Computed values

compound; space group; case; functional; Ta–Ga nearest-neighbour bond length for charge +2 [Å]; Ta–Ga nearest-neighbour bond length for charge +1 [Å]; Ta–Ga nearest-neighbour bond length for charge 0 [Å]
GaAlSb₂; P4̄m2; interstitial Ta (Taᵢ), atomically ordered alloy; r2SCAN+rVV10; 2.74; 2.64; 2.60